Crystal	System	Theory	Remark	Result
gaseous BCl3(AsH3)	name: (arsine)trichloroboron	PBE0-D3(BJ)//ωB97X-D3(BJ)	not checked against measurements; DFT may falsely share the charge between the ion's pieces	adiabatic ionisation energy (cation relaxes to weakly associated fragments) 9.11 eV
gaseous CFBr2	name: dibromofluoromethyl radical	PBE0-D3(BJ)//ωB97X-D3(BJ)	-	ionization energy (adiabatic) 8.03 eV
gaseous GeCl4(py)	name: tetrachloro(pyridine)germanium	B2GP-PLYP-D3(BJ)//ωB97X-D3(BJ)	not checked against measurements; DFT may falsely share the charge between the ion's pieces	adiabatic ionisation energy (cation relaxes to weakly associated fragments) 8.94 eV
gaseous AuBr2	name: gold dibromide	CCSD(T)//ωB97X-D3(BJ)	not checked against measurements; includes a large, rough spin-orbit shift; a ground state's spin is unsure; the ion may have a lower form	adiabatic IE with rearrangement upon ionization 10.12 eV
gaseous VO2	name: vanadium dioxide	r²SCAN-D4//ωB97X-D3(BJ)	the double hybrid and the other functionals disagree	ionization energy (adiabatic) 8.55 eV
gaseous Fe(CO)5	name: pentacarbonyliron	r²SCAN-D4//ωB97X-D3(BJ)	the double hybrid and the other functionals disagree	ionization energy (adiabatic) 8.18 eV
gaseous Mo(iPr)F5	name: pentafluoro(isopropyl)molybdenum	PBE0-D3(BJ)//ωB97X-D3(BJ)	not checked against measurements; DFT may falsely share the charge between the ion's pieces	adiabatic ionisation energy (cation relaxes to weakly associated fragments) 7.86 eV
gaseous MoF3Cl3	name: trichlorotrifluoromolybdenum	B2GP-PLYP-D3(BJ)//ωB97X-D3(BJ)	not checked against measurements	ionization energy (adiabatic) 10.72 eV; electron affinity at the fixed neutral geometry 4.15 eV; electron affinity E(optimized neutral) − E(optimized anion) 4.49 eV; vertical detachment energy of the anion 4.59 eV
gaseous CH2OH	name: hydroxymethyl radical	B2GP-PLYP-D3(BJ)//ωB97X-D3(BJ)	-	ionization energy (adiabatic) 7.52 eV
gaseous SCl3	name: sulfur trichloride	B2GP-PLYP-D3(BJ)//ωB97X-D3(BJ)	-	ionization energy (adiabatic) 7.97 eV; electron affinity E(optimized neutral) − E(optimized anion) 3.90 eV
gaseous MoCp(CO)2	name: dicarbonyl(cyclopentadienyl)molybdenum	ωB97M-V//ωB97X-D3(BJ)	a ground state's spin is unsure	ionization energy (adiabatic) 6.78 eV
gaseous SiH2F	name: fluorosilyl radical	PBE0-D3(BJ)//ωB97X-D3(BJ)	-	ionization energy (adiabatic) 8.20 eV
gaseous Si(GeH3)F3	name: trifluoro(germyl)silane	CCSD(T)//ωB97X-D3(BJ)	not checked against measurements	ionization energy (adiabatic) 10.45 eV; electron affinity E(optimized neutral) − E(optimized anion) -0.02 eV; vertical detachment energy of the anion 1.64 eV
gaseous BF2(NH2)	name: aminodifluoroborane	PBE0-D3(BJ)//ωB97X-D3(BJ)	not checked against measurements	ionization energy (adiabatic) 10.85 eV
gaseous SnCl4(PH3)	name: tetrachloro(phosphine)tin	r²SCAN-D4//ωB97X-D3(BJ)	not checked against measurements; DFT may falsely share the charge between the ion's pieces	adiabatic ionisation energy (cation relaxes to weakly associated fragments) 9.04 eV
gaseous RuEt(CO)	name: carbonyl(ethyl)ruthenium	CCSD(T)//ωB97X-D3(BJ)	not checked against measurements; a ground state's spin is unsure	adiabatic IE with rearrangement upon ionization 6.90 eV; electron affinity E(optimized neutral) − E(optimized anion) 1.16 eV; vertical detachment energy of the anion 1.16 eV